First-principles data

When a Cl-for-Se substitution (ClSe) (site 3 of 3) in ordered Cd0.4Hg0.6Se0.6Te0.4 (space group #8) (1 of 9 replaced) is calculated with N12 (remark: doubtful), the energy of substitution is -0.38 eV. When K2Cd2F2BrCl3 (space group #6) is calculated with PBEsol+D3 (remark: doubtful), the reciprocal of the direction-averaged inverse hole effective mass is 1.367 m₀. When the (11-20) surface plane of TaWMo2C4 (space group #156) (thickness t = 7.3 Å) is calculated with r²SCAN, the vacuum work function is 4.33 eV. When Ag substituting for Mg in MgY4Ga3 (space group P4/mmm) (1 in 4) is calculated with r²SCAN, the energy of substitution is -0.58 eV. When a neutral Rh-on-Cr antisite defect (RhCr) in CrRh7 (space group #225) (32-site supercell, μ_Rh at the Rh-rich limit) is calculated with r²SCAN (remark: doubtful), the defect formation energy is 0.11 eV. We ran r2SCAN0 on a C-for-N substitution (CN) (site 1 of 3) in N5S5Cl (space group #15) (1 of 20 replaced) and found that its calculated E_gap (HOMO-LUMO) is 1.929 eV, its net spin magnetic moment per cell is 1 Bohr magnetons and its largest local magnetic moment (spin contribution) is 0.256 Bohr magnetons. We ran PET-OMat-S (machine-learned potential) on a N-for-As substitution (NAs) in ordered In0.75Al0.25P0.5As0.5 (space group #38) (1 of 8 replaced) and found that its energy of substitution is 0.79 eV. When a neutral Ga vacancy (VGa) (site 4 of 4) in In3Ga4PAs6 (space group #1) (supercell of 28 atoms) is calculated with r2SCAN+rVV10, the calculated E_gap (HOMO-LUMO) is 0.000 eV. When the (11-20) surface plane of ordered InP0.5As0.25Sb0.25 (space group #156) (thickness t = 10.7 Å) is calculated with GGA-PBEsol, the E_vac − E_CBM is 4.07 eV. We ran r2SCAN+D3(BJ) on a neutral Hf-on-Te antisite defect (HfTe) (site 2 of 3) in ordered HfS0.5Te1.5 (space group #12) (supercell of 36 atoms) and found that its average DOS within approximately ±0.4 eV of the Fermi level is 0.318 states/eV per atom. When a neutral Te vacancy (site 2 of 4) in MoVTe4 (space group P-3m1) (36-atom cell, from the pure elements) is calculated with r²SCAN (remark: doubtful: it includes the strain energy of another functional's geometry), the defect formation energy is 0.16 eV. We ran r²SCAN on a Sb-for-S substitution (SbS) (site 3 of 6) in ordered Hg0.5Zn0.5S0.75Te0.25 (space group #6) (1 of 12 replaced) (remark: doubtful) and found that its energy of substitution is 1.47 eV. We ran vdW-DF3-opt2 on the (100) surface plane of Ni2AuIn2 (space group #127) (thickness t = 6.9 Å) (remark: doubtful: it includes the strain energy of another functional's geometry) and found that its surface energy γ is 1.54 J m⁻². We ran HSE on a Bi atom occupying an Al lattice site (site 2 of 2) in D022 Al₃Ti (space group No. 139) (1 out of 27) and found that its energy of substitution is 1.22 eV. We ran r²SCAN on La3Al3Ga2SnO14 (space group #150) and found that its E_f is -3.08 eV/atom. When a Cd-for-Au substitution (CdAu) in Au3NbTe4 (space group #215) (1 of 12 replaced) is calculated with r²SCAN, the energy of substitution is 0.50 eV. When a Se-for-Ge substitution (SeGe) in spinel nickel orthogermanate (1 of 8 replaced) is calculated with PBEsol+DMFT, the long-time d-shell moment in the paramagnet (maximum over sites) is 1.874 Bohr magnetons and the max. instantaneous d moment is 1.908 Bohr magnetons. We ran LDA on a Te-for-Se substitution (TeSe) (site 1 of 3) in Cu3SbSe4 (space group #31) (1 of 16 replaced) and found that its average DOS within approximately ±0.4 eV of the Fermi level is 0.406 states/eV per atom. We ran r²SCAN on a Fe-for-Si substitution (FeSi) in Hf5Si3 (space group #193) (16.7% Fe doping) (remark: doubtful) and found that its average DOS within approximately ±0.4 eV of the Fermi level is 0.585 states/eV per atom, its net spin magnetic moment per cell is 2.315 Bohr magnetons and its largest local magnetic moment (spin contribution) is 2.493 Bohr magnetons. When La2PbI2 (space group P-3m1) is calculated with optB86b-vdW, the bulk modulus B is 21 GPa. When a neutral Ba vacancy (site 1 of 2) in Ba3CoTa2O9 (space group P-3m1) (30-atom cell) is calculated with GGA-PBEsol, the average displacement of first-nearest-neighbor atoms away from the defect site is 0.030 Å and the maximum displacement of a host atom from its unrelaxed position is 0.190 Å. We ran HSE on the (110) surface plane of Tl2S2Te (space group #36) (thickness t = 11.9 Å) and found that its calculated minimum direct energy gap is 1.787 eV. We ran GGA-PBEsol on In6GaN7 (space group I-4m2) and found that its bulk modulus B is 141 GPa. We ran HSE on the (110) surface of LaSc2Ni (space group P4/mmm) (6.9 Å film) (remark: doubtful: it includes the strain energy of another functional's geometry) and found that its surface energy γ is 1.02 J m⁻². We ran HSE on a P-for-Te substitution (PTe) in Sc3Sb2Te (space group #194) (1 of 6 replaced) and found that its average DOS within approximately ±0.4 eV of the Fermi level is 0.312 states/eV per atom. When the (100) surface of Ca2MgNi2 (space group Immm) (12.4 Å film) is calculated with OFR2, the average DOS within approximately ±0.2 eV of the Fermi level is 0.505 states/eV per atom. We ran SCAN+rVV10 on K substituting for Sr in SrY2O4 (space group I41/amd) (1 in 4) and found that its net spin magnetic moment per cell is 1 Bohr magnetons and its largest local magnetic moment (spin contribution) is 0.168 Bohr magnetons. We ran r²SCAN on LaCoSb2 (space group #129) and found that its volume is 24.7 Å³ per atom. We ran HSE on an Ir-for-Sc substitution (IrSc) in 2H-ScCuO2 (1 of 8 replaced) and found that its length of lattice vector a is 3.210 Å, its lattice parameter c is 11.44 Å, its average bond length at the dopant site (6 nearest neighbors) is 2.100 Å and its relative change in mean atomic volume is -0.939 %. When Al substituting for Sn in SnSb4Se7 (space group P21/m) (1 in 4) is calculated with r2SCAN+rVV10, the length of lattice vector a is 11.67 Å, the lattice parameter b is 4.051 Å, the lattice parameter c is 14.61 Å, the average bond length at the dopant site (3 nearest neighbors) is 2.497 Å and the relative change in mean atomic volume is 0.025 %. When the (001) surface plane of Na4SnSe4 (space group #114) (thickness t = 10.9 Å) is calculated with GGA-PBEsol, the surface energy γ is 0.33 J m⁻². We ran LDA on LaAg5Zn7 (space group #5) and found that its average DOS within approximately ±0.4 eV of the Fermi level is 0.449 states/eV per atom.